First-principles data

[r2SCAN+rVV10] BaMnSbF (P4/nmm): contribution of {001} to the surface area of the equilibrium crystal shape (ECS) = 0.0 %
[HSE06 (on a learned potential's structures, which DFT didn't relax again where its forces were small, with any size correction from that potential's own relaxations, and in HSE06's lattice)] Lu6WO12 (R-3): HSE06 diffusion barrier for interstitial copper along the most favourable path = 1.491 eV
[r2SCAN] zinc orthoborate (Zn3(BO3)2) (P-1): crystal density = 4.19 g/cm3, energy relative to competing phases = 25 meV per atom, atomisation energy per atom = 5.16 eV/atom
[r2SCAN] La2Rh3Bi2 (I213): cell volume per atom = 24.7 Å3/atom
[r2SCAN] ordered PbZr0.25Ti0.75O3 (I4mm), neutral oxygen vacancy defect (VO), at the O-rich extreme: ΔE_f = 5.13 eV
[G0W0@r2SCAN] alpha-gallium oxide (R-3c), start: r²SCAN, carriers: electrons: G0W0 electron effective mass along the lightest direction = 0.25 m_e, G0W0 electron effective mass along the heaviest direction = 0.26 m_e, assured DOS mass m_d* for electrons from G₀W₀ = 0.25 m_e, G0W0 Fermi surface complexity factor for electrons = 1, assured electron Fermi-surface complexity factor N_v*K* at the G₀W₀ level = 1
[PBEsol] YSn2 (Cmcm): computed band gap = 0.00 eV
[HSE06] ZnZrN2 (Pna21): computed band gap = 3.75 eV
[r2SCAN] CaPtP (I41md): modulus of rigidity = 44 GPa, Young modulus = 115 GPa
[r2SCAN] (103)-oriented anti-ThCr2Si2-type Ce2BiO2 surface (I4/mmm): adsorption energy of intact H2 (r²SCAN) = -0.16 eV
[r2SCAN+rVV10] Na3GdI3Br3 (R3): cell volume per atom = 34.5 Å3/atom
[r2SCAN] V5Ge2B (I4/mcm): crystal density = 6.88 g/cm3, energy relative to competing phases = 49 meV per atom, atomisation energy per atom = 5.16 eV/atom, electronic density of states at the Fermi level N(E_F) = 0.54 per eV per atom
[r2SCAN] Rb2CuTaS4 (Fddd), neutral sulfur vacancy defect (VS): change in net spin moment caused by a single vacancy = 0.00 μ_B
[r2SCAN] Sr2PoO (R-3m): ε_elec from r2SCAN = 5.90
[r2SCAN] Rh6In5Ga (Cmmm): crystal density = 10.92 g/cm3, energy relative to competing phases = 24 meV per atom, atomisation energy per atom = 4.48 eV/atom, electronic density of states at the Fermi level N(E_F) = 0.56 per eV per atom
[r2SCAN] (201)-oriented TiFeNi6 surface (P4/mmm): adsorption energy of intact CO2 (r²SCAN) = -1.56 eV